Computed values

Q: What does r2SCAN ΔSCF give for Ta on Hf's site in HfZrO4 [Pc] (polar orthorhombic phase, Hf and Zr in alternate (001) planes, charge +1, atom: Zr with 7 O at 2.08 to 2.26 Å, 3.7 Å from the defect) (remark: such values missed their lab check, which had only other elements)?
A: The change in zirconium 3d binding energy from its perfect-crystal value is 0.22 eV, the initial-state Zr 3d binding-energy shift with respect to the pristine crystal is 0.24 eV and the final-state contribution to the Zr 3d core-level shift relative to the perfect crystal is -0.02 eV.

Q: What does HSE06 ΔSCF on r2SCAN geometries give for Zn incorporated on the Zr sublattice (Zn_Zr) in monoclinic ZrO₂ (charge -2, atom: Zr with 7 O at 1.98 to 2.31 Å, 3.8 Å from the defect) (remark: such values missed their lab check, which had only other elements)?
A: The change in zirconium 3d binding energy from its perfect-crystal value is -0.52 eV.

Q: What does PBEsol ΔSCF on HSE06 geometries give for a Zr atom (bonded to 6 O at 2.01 to 2.45 Å; 2.2 Å from the defect's centre; 2.8 Å into the amorphous ZrO2 from the interface) at an O vacancy (charge 0; 1.7 Å into the amorphous ZrO2 from the interface) in a stack of amorphous ZrO2 on amorphous Al2O3 (remark: atoms' shifts narrowly missed their lab check; one small model of the interface)?
A: The Zr 3d core-level shift relative to the same atom in the defect-free structure is -0.54 eV, the Zr 3d binding-energy shift excluding final-state screening, vs. the same atom with no defect is -0.10 eV and the Zr 3d chemical shift due to final-state effects, relative to the same atom in the defect-free system is -0.44 eV.

Task: estimate the HSE06 ΔSCF on r2SCAN geometries result for Zr on Si's site next to interstitial Na in α-quartz SiO2 [P3221] (charge +1, atom: Zr with 4 O at 1.92 to 1.98 Å, part of the defect) (remark: such values missed their lab check, which had only other elements).
Answer: Zr 3d core-level binding energy shift relative to substitutional Zr on the Si site in charge state 0 1.15 eV

Task: estimate the r2SCAN ΔSCF on HSE06 geometries result for a Zr atom (bonded to 6 O at 2.03 to 2.29 Å and 1 H at 2.15 Å; bonded to the added H; 1.1 Å into the orthorhombic Hf0.5Zr0.5O2 from the interface) at interstitial H (charge -1; 0.4 Å into the amorphous SiO2 from the interface) in a stack of orthorhombic Hf0.5Zr0.5O2(100) on amorphous SiO2 (remark: atoms' shifts narrowly missed their lab check; one small model of the interface; the alloy is an ordered stand-in).
Answer: core-level Zr 3d binding-energy shift (relative to the mean line inside the orthorhombic Hf0.5Zr0.5O2 without the defect) -0.23 eV

Task: estimate the r2SCAN ΔSCF result for a Zr atom (bonded to 8 O at 2.00 to 2.63 Å; bonded to the added O; 3.4 Å into the monoclinic ZrO2(010) from the electrode's outer plane) at interstitial O (1.8 Å into the monoclinic ZrO2(010) from the electrode's outer plane) in a stack of monoclinic ZrO2(010) between TiN(001) electrodes with 5.5 more O per nm² (remark: atoms' shifts narrowly missed their lab check; one small model of the interface; includes a wider rearrangement of the stack; without the defect, a final state screened by an electron from the metal, up to 1 eV under the poorly screened one).
Answer: Zr 3d core-level shift relative to the same atom in the defect-free structure 0.15 eV

Task: estimate the PBEsol ΔSCF on HSE06 geometries result for a Zr atom (bonded to 7 O at 1.95 to 2.68 Å; 0.6 Å into the monoclinic ZrO2 from the interface) in a stack of monoclinic ZrO2(001) on amorphous SiO2 (remark: atoms' shifts narrowly missed their lab check; one small model of the interface).
Answer: Zr 3d CLS vs. the average BE in the m-ZrO₂ interior 0.18 eV, initial-state part of the Zr 3d shift (relative to the mean line inside the monoclinic ZrO2) 0.04 eV and final-state (screening) part of the Zr 3d shift (relative to the mean line inside the monoclinic ZrO2) 0.14 eV

Q: What does HSE06 ΔSCF on r2SCAN geometries give for the Zr-O pair (Zr_Hf–Oᵢ) in baddeleyite-type HfO₂ (charge -2, atom: Zr with 8 O at 2.08 to 2.52 Å, part of the defect) (remark: such values missed their lab check, which had only other elements)?
A: The Zr 3d core-level binding energy shift relative to substitutional Zr on the Hf site in charge state 0 is -0.48 eV.

Q: What does r2SCAN ΔSCF on HSE06 geometries give for a Zr atom (bonded to 6 O at 1.97 to 2.21 Å; 4.9 Å into the amorphous Hf0.5Zr0.5O2 from the SiO2/Hf0.5Zr0.5O2 interface nearest the channel's upper face) in a stack of Hf₀.₅Zr₀.₅O₂/SiO₂/Si(001) (remark: atoms' shifts narrowly missed their lab check; one small model of the interface; a final state kept from drawing electrons into an empty level)?
A: The Zr 3d binding energy shift relative to the average inside the amorphous Hf₀.₅Zr₀.₅O₂ is -0.04 eV.

Task: estimate the PBEsol ΔSCF on HSE06 geometries result for a Zr atom (bonded to 7 O at 2.04 to 2.33 Å; 6.4 Å into the orthorhombic Hf0.5Zr0.5O2 from the interface) in a stack of (100)-oriented orthorhombic Hf₀.₅Zr₀.₅O₂ on amorphous Al₂O₃ (remark: atoms' shifts narrowly missed their lab check; one small model of the interface; the alloy is an ordered stand-in).
Answer: Zr 3d binding energy minus its mean value inside the orthorhombic Hf₀.₅Zr₀.₅O₂ 0.03 eV, initial-state part of the Zr 3d shift (relative to the mean line inside the orthorhombic Hf0.5Zr0.5O2) 0.03 eV and final-state (screening) part of the Zr 3d shift (relative to the mean line inside the orthorhombic Hf0.5Zr0.5O2) 0.00 eV

Task: estimate the HSE06 ΔSCF result for a Zr atom (bonded to 5 O at 1.90 to 2.21 Å; 2.8 Å into the amorphous ZrO2 from the SiO2/ZrO2 interface nearest the channel's lower face) in a stack of ZrO₂/SiO₂/Si(001) (remark: atoms' shifts narrowly missed their lab check; one small model of the interface; a final state kept from drawing electrons into an empty level).
Answer: Zr 3d binding energy shift relative to the average inside the amorphous ZrO₂ -0.06 eV